Computed values

Crystal; Space group; Theory; Volume [Å³/atom]
hexagonal V2NbN3; P-62m, #189; DFT-PBEsol; 10